First-principles data

## YZnAsO (P4/nmm), (100) surface, 7.9 Å film
DFT-PBE results
surface energy: 0.8 J/m2

## CoNiGe2Si2(11-20) (R3m), 5.8 Å thick layer
PET-OMat-S (machine-learned potential) results
surface energy: 1.2 J/m2

## SnSeS (Imma), (110) surface, 10.6 Å film
DFT (r2SCAN) results
surface energy: 0.3 J/m2

## Ta2NbC3(10-10) (P-3m1), 5.4 Å thick layer
SevenNet-0 (machine-learned potential) results
surface energy: 3.2 J/m2